First-principles data

Al4Ag3CuPt2Rh2Ti4 in I-42m | DFT-PBEsol | cell volume per atom 14.9 Å^3/atom
MgCd2ZnSe4 in Pm, neutral Zn-on-Mg antisite, 32-atom cell | HSEsol+SOC | calculated widest gap in the density of states around EF 1.767 eV | calculated E_LUMO − E_HOMO 1.767 eV
HfB in Cmcm, (001) slab, 6.4 Å film | DFT-HSE06 | WF 3.18 eV
AuK2Rb2Br2Cl in P2/m | DFT-r2SCAN (remark: doubtful) | directional harmonic mean hole mass ⟨1/mh*⟩⁻¹ 1.994 m_0
InZnY2 in Fm-3m, (110) slab, 7.7 Å film | TM | calculated VBM–CBM gap 0.00 eV
La2Sr2O5 in Cmce, Hf at the La position, 1 in 8 | DFT-HSE06 | calculated widest gap in the density of states around EF 3.316 eV | calculated E_LUMO − E_HOMO 1.383 eV | total magnetization of the cell 1 Bohr magnetons | largest single-site spin moment (m_max) 0.294 Bohr magnetons
ScInAlN3 in P2/m, Sn substituting for Al, 1 in 4 | DFT-r2SCAN | substitution energy 3.77 eV
ZnNa2O2 in P2_1/c, neutral Na vacancy (site 2 of 2), 40-atom cell | r²SCAN+rVV10 | calculated widest gap in the density of states around EF 2.096 eV | calculated E_LUMO − E_HOMO 0.000 eV
γ-AlTi in P4/mmm | WC | N(E) within ~0.4 eV of EF 0.913 states/eV per atom
AlRu2Nb in Fm-3m, Ga at the Al position, 1 in 8 | DFT-HSE06 | substitution energy 0.63 eV
PtNaRbAs2 in C2/c, neutral Li at an interstitial site, 30-atom cell, from the pure elements | DFT (LDA) (remark: doubtful: it includes the strain energy of another functional's geometry) | formation energy 0.31 eV
GdCd3 in P63/mmc, (10-10) surface, 11.4 Å film | HSEsol | spin polarization ratio near the Fermi energy 3.59 % | largest single-site spin moment (m_max) 7.340 Bohr magnetons
RbKAsOF5 in Imm2 | revTPSS (remark: doubtful: it includes the strain energy of another functional's geometry) | heat of formation -2.33 eV/atom
Ba2MgH6 in P-3m1 | DFT-HSE06 | calculated VBM–CBM gap 3.89 eV
HfZr3CN3 in P4mm, (110) surface, 4.6 Å film | DFT-r2SCAN | N(E) within ~0.2 eV of EF 0.414 states/eV per atom
Ta2O5 in Cmmm, Ir at the Ta position, 1 in 8 | SCAN+rVV10 | calculated widest gap in the density of states around EF 1.083 eV | calculated E_LUMO − E_HOMO 0.481 eV; vs lab value: Ta2O5 (phase not stated): band gap = 4.0 eV (n-type)